First-principles data

an AuPSr(100) slab in I4₁md (10.7 Å slab) was studied in rev-vdW-DF2, where its calculated band-gap energy equals 0.00 eV.
Within HISS, an Ag₂GeS₂Te(100) slab in Imm2 (4.1 Å slab) is found to have a calculated band-gap energy of 2.68 eV.
Within DFT-LDA, an In₂Pd₄Ti₃(101̄0) slab in P3̄m1 (7.7 Å slab) is found to have a calculated band-gap energy of 0.00 eV.
Within rVV10, a sheet of BiSb3S3Te3 in Pm (1 layer) is found to have a calculated band-gap energy of 0.67 eV.
an AsAuO₄(100) slab in I4̄ (9.0 Å slab) was studied in DFT-LDA, where its calculated band-gap energy equals 1.60 eV.
Within r2SCAN meta-GGA, a GePdPt(100) slab in I4̄m2 (4.0 Å slab) is found to have a calculated band-gap energy of 0.00 eV.
The (010) surface of Sr5N2S2 in C2/m (9.7 Å film) was studied in TASK, where its calculated band-gap energy equals 2.12 eV.
a β-strontium carbodiimide(112̄0) slab in R3̄m (7.9 Å slab) was studied in SG4, where its calculated band-gap energy equals 2.65 eV.
GaS₄SeTa₄Te₃ in R3m was studied in r2SCAN+SOC, where its calculated band-gap energy equals 0.00 eV.
a GaIn₈Pt₃(111) slab in Pm3̄m (11.1 Å slab) was studied in DFT (PBEsol), where its calculated band-gap energy equals 0.00 eV.
an ordered Ta₂Ge₀.₅Si₀.₅(101) slab in P4/mcc (5.9 Å slab) was studied in r2SCAN+SOC, where its calculated band-gap energy equals 0.00 eV.
Within OFR2, As2OS2 in P1 is found to have a calculated band-gap energy of 1.24 eV.
a Cu₂PdY₃(110) slab in P4/mmm (4.9 Å slab) was studied in HISS, where its calculated band-gap energy equals 0.00 eV.
a CoLaSb₂(100) slab in P4/nmm (6.5 Å slab) was studied in HSE06 hybrid DFT, where its calculated band-gap energy equals 0.00 eV.
Within r2SCAN meta-GGA, an AuCa₂Sr(110) slab in P4mm (8.0 Å slab) is found to have a calculated band-gap energy of 0.00 eV.
Within HSE06 hybrid DFT, an α-osmium tetraphosphide(010) slab in P2₁/c (4.7 Å slab) is found to have a calculated band-gap energy of 0.83 eV. In the lab, bulk OsP4 (r, CdP4 type, P21/c) shows a band gap of 0.4 eV (powder, 300 to 500 K, thermal gap, twice the resistivity activation energy, resistivity vs temperature).